[DD-r²SCAN] monoclinic HfO2 in P2_1/c, substitutional Cd impurity at the Hf site (Cd_Hf), μ_tot(q = -1) = 1 μB, μ_tot(q = -2) = 0 μB (remark: one charge is never the lowest (negative U); the host also self-traps holes; from an extrapolated curve; such barriers missed their lab check, and real ones can be far lower): classical hole trapping barrier from configuration-coordinate potential energy curves, defect charge -2 before capture = 0.11 eV
[DD-r²SCAN] β-N4Si3, substitutional O impurity at the N site (O_N), at the N site with 3 Si neighbors (average distance 1.74 Å), spin moment 1 μB in the -2 charge state and 0 μB in the -3 charge state, with the -2 charge state in a metastable structure (remark: it has rearranged away from the named sites; one charge is never the lowest (negative U); such barriers missed their lab check, and real ones can be far lower): classical electron capture barrier at charge -2 from the configuration coordinate diagram = 0.75 eV, nonradiative electron capture barrier in the Marcus approximation, charge state -2 before capture = 0.70 eV
[HSE06] alpha-quartz SiO2 in P3221, interstitial H, net spin 1 μB at charge 0 and 0 μB at charge -1 (remark: one charge is never the lowest (negative U); one vibration describes it poorly; from an extrapolated curve; such barriers missed their lab check, and real ones can be far lower): classical hole trapping barrier from configuration-coordinate potential energy curves, defect charge -1 before capture = 1.42 eV
[DD-r²SCAN] hexagonal GaN, substitutional Ru impurity at the Ga site (Ru_Ga), net magnetization 1 μB (q = 0), 2 μB (q = -1), metastable geometry for q = -1 (remark: a lower electronic state was found; the carrier changes its orbital on the way; from an extrapolated curve; such barriers missed their lab check, and real ones can be far lower): classical hole trapping barrier from configuration-coordinate potential energy curves, defect charge -1 before capture = 2.32 eV
[DD-r²SCAN] InGaZnO4 in P2/m, Au on Ga's site, with its cations ordered, net spin 0 μB at charge 0 and 1 μB at charge -1 (remark: such barriers missed their lab check, and real ones can be far lower): classical electron capture barrier at charge 0 from the configuration coordinate diagram = 0.01 eV, nonradiative electron capture barrier in the Marcus approximation, charge state 0 before capture = 0.01 eV, classical hole trapping barrier from configuration-coordinate potential energy curves, defect charge -1 before capture = 0.96 eV, Marcus activation energy for hole capture by the defect in charge state -1 = 0.49 eV
[HSE06] 3C-GaP, substitutional Au impurity at the Ga site (Au_Ga), μ_tot(q = +1) = 3 μB, μ_tot(q = 0) = 2 μB (remark: the spin is unsure; such barriers missed their lab check, and real ones can be far lower): classical hole trapping barrier from configuration-coordinate potential energy curves, defect charge 0 before capture = 0.01 eV, Marcus activation energy for hole capture by the defect in charge state 0 = 0.01 eV
[DD-r²SCAN] 4H-CSi in P6_3mc, Pt interstitial (Pt_i), μ_tot(q = +1) = 1 μB, μ_tot(q = 0) = 0 μB (remark: such barriers missed their lab check, and real ones can be far lower): classical electron capture barrier at charge +1 from the configuration coordinate diagram = 1.16 eV, nonradiative electron capture barrier in the Marcus approximation, charge state +1 before capture = 1.21 eV, Marcus activation energy for hole capture by the defect in charge state 0 = 0.17 eV
[HSE06] diamond-cubic Ge in Fd-3m, Sb on Ge's site next to a vacancy of Ge, net spin 1 μB at charge -2 and 0 μB at charge -3 (remark: less sure for a partly filled level; depends on the cell's size; from an extrapolated curve; such barriers missed their lab check, and real ones can be far lower): classical hole trapping barrier from configuration-coordinate potential energy curves, defect charge -3 before capture = 2.15 eV